DFT results

According to r²SCAN, β-PrZnPO (10-14) has a specific surface energy of 0.68 J/m2.